| Formula | Space group | System | Functional | Remark | Result |
|---|---|---|---|---|---|
| PrOI | P4/nmm | conduction electrons | r2SCAN + spin-orbit coupling | - | 900 K Seebeck coefficient when doped to 1e+18 carriers per cubic centimeter -776 μV/K; 900 K Seebeck coefficient when doped to 1e+19 carriers per cubic centimeter -578 μV/K; 900 K Seebeck coefficient when doped to 1e+20 carriers per cubic centimeter -380 μV/K; 900 K Seebeck coefficient when doped to 1e+21 carriers per cubic centimeter -188 μV/K |
| NaSmCoWO6 | P21 | at 300 K | r2SCAN+U | - | lattice thermal conductivity along the a axis within a single 100 nm grain 2.6 W/(m·K); lattice thermal conductivity along the b axis within a single 100 nm grain 2.8 W/(m·K); κ_L along c in a single 100 nm grain 2.1 W/(m·K) |
| HgZnS₂ | Pna2₁ | - | DFT-r2SCAN | - | mean phonon frequency ⟨ω⟩ for Hg atoms 58 1/cm; mean phonon frequency ⟨ω⟩ for Zn atoms 146 1/cm; mean phonon frequency ⟨ω⟩ for S atoms 256 1/cm |
| hP12-WB₂ | - | temperature: 300 K | DFT-r2SCAN | - | wavenumber below which vibrational modes carry 50% of the heat current 110 1/cm; wavenumber below which vibrational modes carry 90% of the heat current 164 1/cm |
| YCuMgSe₃ | P2₁/m | - | DFT-r2SCAN | - | frequency of the strongest IR mode 187 1/cm; intensity of the strongest IR band 511 km/mol; sum of infrared (IR) band intensities 2014 km/mol; max. polar LO freq. 278 1/cm |
| Mg₃Pt₂Au | P4/mmm | - | PBEsol + spin-orbit coupling | - | TCR at 300 K 0.35 % per K; electrical resistivity at 77 K 1.2 μΩ·cm; lowest 8 nm nanowire resistivity among the three axes at 300 K 16 μΩ·cm; current-weighted carrier mean free path ℓ (300 K) 28 nm; Drude relaxation time at 300 K 23 fs; κ_e (Wiedemann–Franz, 300 K) 130 W/(m·K) |
| Cu₃PS₄ | I4̄2m | - | DFT-r2SCAN | - | d_NN(P–S) 2.09 angstrom; d_NN(Cu–S) 2.27 angstrom |
| SrZn₂As₂ | P3̄m1 | - | DFT-r2SCAN | - | Raman shift of the strongest line 123 1/cm; percent area of the most intense Raman band 60; differential Raman cross section per unit volume of the strongest line 1400 ×10⁻⁹ per cm per sr; Raman efficiency summed over all modes 2400 ×10⁻⁹ per cm per sr; average ion-clamped dielectric constant 10.77 |
| Sr₂CaAl₂P₄ | C2/m | - | DFT-r2SCAN | without LO-TO splitting | highest Γ-point phonon frequency 461 1/cm |
| Ba₂Ag(PO₄)₂ | C2/m | - | DFT-r2SCAN | - | mean atomic volume 16.7 A^3/atom |
| Ag₂HgGeS₄ | Pc | - | HSE06 + spin-orbit coupling | - | S (undoped, highest-σ direction, 900 K) -701 μV/K; intrinsic S at T = 900 K along the principal axis with the second-largest σ -674 μV/K; S (undoped, third-best conducting axis, 900 K) -693 μV/K |
| melilite-type Ba₂MgSi₂O₇ | - | - | DFT-r2SCAN | - | frequency of the strongest IR mode 969 1/cm; intensity of the strongest IR band 1609 km/mol; sum of infrared (IR) band intensities 7218 km/mol; max. polar LO freq. 1054 1/cm |